Calculations on a nearest-neighbor F(i)–Ge(Ga) pair in GaN (charge +1, spin 1/2, about C1 symmetry, nucleus: Ga with 4 N at 1.89 to 1.95 Å, 1.89 Å from the atom with the most spin) with DFT-HSE06 (remark: this charge is never the stable one; the isotropic part lacks core polarization) yield a ⁶⁹Ga isotropic hyperfine coupling of -106 MHz and a ⁶⁹Ga anisotropic hyperfine parameter b (A∥ = a + 2b) of 2.13 MHz. Calculations on the etch step NF3(g) → 2 F (each on 1 W) + NF (on 1 W) (NF3 breaking its N-F bond) on bare tetragonal W2N(001), of the β-Mo2N type (1.46 nm² cell) with rev-vdW-DF2//r2SCAN+rVV10 (remark: not checked against measurements; its electronic state is in doubt; the surface is metastable, as it has a lower form) yield a reaction energy referenced to the separated reactants of -7.88 eV. Calculations on the etch step *InCl2 + Cl2(g) → *InCl2-Cl + Cl (on 1 As and 1 In), where Cl is shared with In (Cl2 splitting its Cl-Cl bond; once the site has reacted with 2 Cl2) on adsorbate-free In0.5Ga0.5As(110) (1.46 nm² surface cell) with r2SCAN+rVV10 (remark: not checked against measurements; a barrierless path may exist; a lower path may exist; a surface atom is also pulled from its site; the alloy is an ordered stand-in; the reacting atom has left the lattice; the saddle may be that of another motion) yield a transition-state energy relative to the final state, ETS − EFS of 1.50 eV. With binary-encounter-Bethe (BEB) theory on G0W0 levels//ωB97X-D3(BJ), we obtain for gaseous NI3 (name: nitrogen triiodide) (remark: this method missed its lab check) a maximum total EI cross section of 18.4 Å². With transition-state theory with Eckart tunneling on r2SCAN-D4//ωB97X-D3(BJ) (ωB97X-V for some structures), we obtain for the gas-phase protolysis Ru(Me-amd)2(CO)2 + (CH3)3CNH2 → Ru((CH3)3CNH)(Me-amd)(CO)2 + HMe-amd (HMe-amd: N,N'-dimethylacetamidine, Me-amd: N,N'-dimethylacetamidinate) (remark: the same calculation in ωB97M-V missed its lab check on rates; in ωB97M-V at 300 °C it's limited by the products' separation, so only an upper bound; overstated, as the saddle lies below the reactants; a second search found a slower path, over a saddle) a log10 of the high-pressure-limit rate constant (cm³ molecule⁻¹ s⁻¹) at 100 °C of -21.8, a log10 of the high-pressure-limit rate constant (cm³ molecule⁻¹ s⁻¹) at 200 °C of -18.9, a log10 of the high-pressure-limit rate constant (cm³ molecule⁻¹ s⁻¹) at 300 °C of -17.0 and a log10 of the high-pressure-limit rate constant (cm³ molecule⁻¹ s⁻¹) at 400 °C of -15.6. Calculations on the aqueous cleavage of the Mo-O bond of MoO2(OH)-OMoO2OH (a cluster model of MoO3) by HF2⁻ (1 further explicit water, etchant at 1 mol/L, a path on which the metal first binds the new group) with LC-ωPBE-D3(BJ)/SMD//B3LYP-D4 (remark: this method missed its lab check; the change with temperature is unreliable; the metal has fewer neighbors than in many solids, so may react far more easily than its film; the metal may hold too few waters; with so few waters the barrier may be far off; ωB97M-V's barriers on metals are below measured ones; forms with a further bridge, which can be much lower, were left out) yield a log10 k (Eyring, per bond, k in s⁻¹, 80 °C, 1 M etchant) of 8.2. With r2SCAN+rVV10, we obtain for the reaction Se-Se + HCl → Se-Cl + H-Se of one molecule with one Se-Se bond in amorphous GeSe2 (at one 2.34 Å bond picked for a low transition state and for a low product, with the attacked Se bonded to 1 Se and 1 Ge, and the leaving Se to 1 Se and 1 Ge at an angle of 101° to the bond, with the molecule beside it, before it reacts) (remark: a learned potential made the glass) a q_Bader(attacked Se) of -0.21 e, a net Bader charge on the departing Se of -0.21 e, a Bader charge on the Cl atom of the molecule of -0.40 e and a Bader effective charge of the H atom that undergoes transfer of 0.32 e. With r2SCAN+rVV10, we obtain for polar o-Hf0.5Zr0.5O2 with 12.5% of the cations replaced by Ti (biaxially strained (+2%) (111) film, one Hf14Zr14Ti4O64 special quasi-random supercell, monodomain state, direction 1 the long axis and direction 3 the polar axis, with P measured from fluorite) a piezoelectric tensor component e33 at fixed internal coordinates of 0.58 C m⁻², an internal-strain term of e33 of -4.27 C m⁻² and a clamped-ion elastic constant C33 of 432 GPa. Calculations on an O atom (bonded to 3 In and 1 Ga; 2.84 Å from the defect) at an O vacancy holding one H (charge -1; as H on metal; the missing O was bonded to 2 In and 1 Ga; nearest metals Ga at 1.9 Å, In at 2.1 Å, In at 2.3 Å, In at 3.2 Å and Ga at 3.3 Å) in indium gallium oxide (amorphous, 2 In per 1 Ga) with DFT-r2SCAN (remark: not checked against measurements; a learned potential made the glass; metals trap two of the electrons, and in HSE06 such forms are almost never as stable as charge +1; without the cell's charged background, about 0.2 eV higher per unit of positive charge; with the core hole its sign may differ) yield an O 1s binding energy shift without final-state effects, relative to the O average in the defect-free film of -0.04 eV and an initial-state ΔBE(O 1s) vs. the same atom without the defect of -0.16 eV. Calculations on initially bare α-Al2O3(1-102), after adsorbing 8.2 HF per nm² (1.22 nm² cell) with rev-vdW-DF2//r2SCAN+rVV10 yield a change in vacuum level on surface modification, aligned to the potential in the slab interior of 2.35 eV. Calculations on the gas-phase ligand exchange ZrH3Cl + BH3 → ZrH4 + BH2Cl with PW6B95-D3(BJ)//ωB97X-D3(BJ) (remark: not checked against measurements) yield a ΔH of reaction at 298 K of 123.8 kJ/mol. Calculations on the reaction CoCp(CO)2 → Co(C5H5)(CO)* + CO* (dissociative adsorption) on clean platinum (111) surface (1.07 nm² surface cell) with r2SCAN+rVV10 (remark: this method missed its lab check on barriers; a structure isn't fully relaxed; its electronic state is in doubt) yield a surface reaction barrier from the adsorbed reactant, E_act of 0.27 eV and an ETS relative to separated reactants of -2.89 eV. Calculations on the [WOF3(OH)2]²⁻ anion in water (octahedrally coordinated, doublet spin state) with B3LYP-D4/C-PCM with 12 explicit outer waters yield a mean W–F bond distance of 2.043 angstrom, an average W–O(oxo) bond length of 1.754 angstrom, an average W–O(hydroxide) bond length of 1.989 angstrom, a number of solute–outer water hydrogen bonds with the solute as donor of 1 and a number of HOH···solute hydrogen bonds from the outer waters of 3. With ωB97M-V/SMD//B3LYP-D4, we obtain for the second intermediate in the aqueous cleavage of the B-N bond of B(NH2)(OH)-NHB(NH2)2 (a cluster model of boron nitride) by H3PO4 (3 further explicit waters, etchant at 1 mol/L, associative path; at this point: adduct) a B-N Wiberg bond order (bond to the leaving group) of 0.64, a central B atomic charge (IAO) of 0.83 e and an IAO charge on the leaving N of -0.71 e. With HSE06 on r2SCAN+rVV10 geometries, we obtain for a free-standing (0001) film of hexagonal La2O3, space group P-3m1, 8 cation layers thick (indices based on a 3.9 × 3.9 × 6.1 Å unit cell, bare surfaces) (remark: this method missed its lab check; the k-mesh can miss a band edge) a bulk-referenced ionization potential (average of the two surfaces) of 6.29 eV. Calculations on one Kr atom in amorphous phase of ZrSiO4 (at one cell's bottleneck, in a ring of 5 Zr, 4 Si and 9 O atoms, centred 1.84 Å from the nearest atom of the undisturbed glass, closest contact Kr to O 2.63 Å) with r2SCAN on r2SCAN+rVV10 geometries (remark: not checked against measurements; a learned potential made the glass; bonds of the glass change) yield an energy barrier for permeation from the gas phase to the highest saddle point on the most favourable path through the glass of 2.53 eV and a diffusion energy barrier ΔE_diff (top of the easiest pathway through the glass, with the lowest-energy site as zero) of 1.66 eV. Calculations on Si–Si scission by aqueous NH4⁺/HF2⁻ in SiHF2-SiH3 (Si cluster model) (reactants plus 3 explicit H2O, preformed etchant complex conc. 1 M, associative mechanism) with r2SCAN-D4/SMD//B3LYP-D4 (remark: this method missed its lab check) yield a ΔG(INT3) vs. separated reactants (bond broken, new group on the center, 25 °C) of 25.8 kJ/mol and a Gibbs free energy of the product complex relative to the separated reactants at 25 °C of -135.3 kJ/mol. With r2SCAN-D4//ωB97X-D3(BJ), we obtain for the gas-phase dissociative electron attachment e⁻ + Ti(OMe)4(OMe2) → Ti(OMe)4⁻ + Me2O (remark: not checked against measurements) a thermodynamic energy threshold E_thr at 0 K of 0.33 eV. With r2SCAN+rVV10, we obtain for the reaction Si-N + HCl → Si-Cl + H-N of one molecule with one Si-N bond in amorphous Si4O5N2 (at one 1.73 Å bond picked as typical, with the attacked Si bonded to 2 O and 2 N, and the leaving N to 3 Si at angles of 107° and 129° to the bond, with the molecule beside it, before it reacts) (remark: a learned potential made the glass) a q_Bader(attacked Si) of 3.18 e, a net Bader charge on the departing N of -2.31 e, a Bader charge on the Cl atom of the molecule of -0.37 e and a Bader effective charge of the H atom that undergoes transfer of 0.36 e. With DFT-r2SCAN, we obtain for an O atom (bonded to 1 In, 1 Ga and 1 Zn; 2.90 Å from the defect) at an O vacancy holding one H (charge -1; as H on metal; the missing O was bonded to 1 In, 1 Ga and 2 Zn; nearest metals Zn at 1.9 Å, Zn at 2.0 Å, Ga at 2.0 Å, In at 2.2 Å and Zn at 2.8 Å) in a-InGaZnO (In:Ga:Zn = 1:3:6) (remark: such values missed their lab check; a learned potential made the glass; it may ionize in a larger cell; metals trap two of the electrons, and in HSE06 such forms are almost never as stable as charge +1) a ¹⁷O quadrupolar coupling constant C_Q of 5.04 MHz and an EFG tensor asymmetry of 0.34. With r2SCAN with semicore states, we obtain for an In atom (bonded to 6 O at 2.10 to 2.38 Å) in In2O3 (amorphous) (no defects, quench #6) (remark: such values missed their lab check, which had only other elements; a learned potential made the glass) a C_Q(¹¹⁵In) of -242 MHz. With PW6B95-D3(BJ)//ωB97X-D3(BJ), we obtain for gaseous Rh(OH)2F4 (remark: the doublet is spin-contaminated, so the true gap may be twice this) an energy of the doublet relative to the quartet of 18.5 kJ/mol. Calculations on the cyclo[C(CH2CH3)CH2CH2CH2CH](a) → cyclo[C(CH2CH3)CH2CH2CHCH](a) + H(a) step on a Ni2Al3(10-11) slab with Al termination with rev-vdW-DF2 (remark: not checked against measurements) yield an energy change of the surface reaction, each species adsorbed on its own of -0.09 eV. With ωB97M-V/C-PCM//B3LYP-D4, we obtain for F⁻-induced Y–O bond scission in the Y2O3 model cluster Y(OH)2(H2O)-OY(OH)2(H2O) in water (explicit solvation by 3 further H2O, 1 mol dm⁻³ etchant, mechanism in which the metal first coordinates the new ligand) (remark: this method missed its lab check; in ωB97M-V/SMD it lies below a neighboring minimum, so is no barrier from that side; includes the metal's uptake of water; the metal may hold too few waters; forms with a further bridge, which can be much lower, were left out) a Gibbs free energy ΔG at 25 °C of the second transition state, in which the Y–O bond breaks and H is transferred, referenced to infinitely separated reactants of -122.5 kJ/mol.